Simulation summary

Q: What does LAK give for interstitial O in a stack of amorphous Al2O3 sandwiched between TiN(001) electrodes (1.9 Å from the outermost atomic plane of the electrode at interface 1, 8.6×10¹³ cm⁻²) (remark: one site in one model; the defect moves or rebonds away from this site)?
A: The Bader electrons gained by the electrode from the defect is -1.26 and the Bader partial charge of O is -1.58 e.

Task: estimate the LAK result for C_O in the Pt(111)–m-HfO2(010)–Pt(111) capacitor stack (d = 1.3 Å from the electrode's outermost plane, interface 1, 2 Hf + 1 Pt coordination, 9.4×10¹³ cm^-2) (remark: one site in one model; the defect moves or rebonds away from this site; run without spin).
Answer: Bader electrons gained by the electrode from the defect 0.26 and Bader partial charge of C -0.75 e

Task: estimate the r2SCAN meta-GGA result for F_i in an m-HfO2(001) stack with TaC(001) electrodes on both sides (2.3 Å from the outermost atomic plane of the electrode at interface 1, 7.5×10¹³ cm⁻²) (remark: one site in one model).
Answer: Bader electrons gained by the electrode from the defect -0.47, shortest interatomic distance from the F atom to a bonded neighbor, Hf 2.17 Å and Bader partial charge of F -0.82 e

Task: estimate the r2SCAN meta-GGA result for an O vacancy in a stack of monoclinic HfO2(010) sandwiched between Mo(110) electrodes, with an excess of 5.6 O per nm² (d = 1.7 Å from the electrode's outermost plane, interface 2, 2 Hf + 2 Mo coordination, 9.4×10¹³ cm^-2) (remark: one site in one model).
Answer: Bader electrons gained by the electrode from the defect 0.88 and nearest Mo-Mo distance spanning the vacancy 2.56 Å

Task: estimate the LAK result for Si in place of Zr in the TiN(111)/Hf0.5Zr0.5O2 (orthorhombic)/TiN(111) heterostructure with a surplus of 5.6 O per nm² (in orthorhombic Hf0.5Zr0.5O2, 3.2 Å from the outermost electrode plane at interface 2, site coordinated by 6 O, areal density 6.3×10¹³ cm⁻²) (remark: one site in one model).
Answer: Bader electrons gained by the electrode from the defect 0.02 and Bader partial charge of Si 3.34 e

Q: What does r2SCAN meta-GGA give for an O vacancy in a stack of monoclinic HfO2(001) between TaN(001) electrodes (8.9 Å from the electrode's outer plane at interface 2, in the monoclinic HfO2, at a site bonded to 3 Hf, 7.5×10¹³ per cm²) (remark: one site in one model; unstable Bader basins)?
A: The Bader electrons gained by the electrode from the defect is 0.00.

Q: What does GGA-PBEsol give for an O vacancy in a stack of monoclinic HfO2(010) between TiN(001) electrodes with 3.7 more O per nm² (2.0 Å from the electrode's outer plane at interface 1, at a site bonded to 2 Hf + 1 Ti, 9.4×10¹³ per cm²) (remark: one site in one model; only metastable here)?
A: The Bader electrons gained by the electrode from the defect is 0.89.

Task: estimate the LAK result for Mo on Al's site in a stack of amorphous Al2O3 between Mo(110) electrodes (interface 1, a-Al2O3 side, 9.0 Å from the electrode's surface plane, site bonded to 4 O, 8.9×10¹³ /cm²) (remark: one site in one model; unstable Bader basins).
Answer: Bader electrons gained by the electrode from the defect -0.05 and Bader partial charge of Mo 1.92 e

Q: What does HSE06 hybrid DFT give for Cl on O's site in a stack of amorphous HfO2 between Ru(0001) electrodes (1.9 Å from the electrode's outer plane at interface 1, at a site bonded to 3 Hf + 1 Ru, 10.5×10¹³ per cm²) (remark: one site in one model; includes another atom's leaving its site; run without spin)?
A: The Bader electrons gained by the electrode from the defect is 0.45 and the Bader partial charge of Cl is -0.63 e.

Task: estimate the LAK result for F in place of O in the a-SiO2 stack between TaN(001) electrodes, with an added 4.0 O/nm² (d = 2.5 Å from the electrode's outermost plane, interface 1, 1 Si + 1 Ta coordination, 8.0×10¹³ cm^-2) (remark: one site in one model).
Answer: Bader electrons gained by the electrode from the defect 0.53 and Bader partial charge of F -0.89 e

Task: estimate the HSE06 hybrid DFT result for an O vacancy in a stack of amorphous Al2O3 between TaN(001) electrodes with 4.8 more O per nm² (4.1 Å from the electrode's outer plane at interface 1, in the amorphous Al2O3, at a site bonded to 3 Al, 8.0×10¹³ per cm²) (remark: one site in one model).
Answer: Bader electrons gained by the electrode from the defect 0.01 and nearest Al-Al distance spanning the vacancy 3.07 Å

Task: estimate the r2SCAN meta-GGA result for the Cl_O substitution in the W(110)/amorphous HfO2/W(110) sandwich containing 6.2 extra O per nm² (d = 1.6 Å from the electrode's outermost plane, interface 1, 1 Hf + 2 W coordination, 8.8×10¹³ cm^-2) (remark: one site in one model).
Answer: Bader electrons gained by the electrode from the defect 0.60, shortest interatomic distance from the Cl atom to a bonded neighbor, W 2.36 Å and Bader partial charge of Cl -0.71 e